KYSiSe4 (P2_1) by DFT-PBEsol => volume per atom 27.3 Å3/atom
ZrScAl6 (Fm-3m) by DFT-r2SCAN => volume per atom 17.0 Å3/atom
Mg2SeI2 (P-3m1) by HSE06+D3 => volume per atom 28.5 Å3/atom
CaY2Se4 (Imma) by DFT-PBEsol => volume per atom 27.3 Å3/atom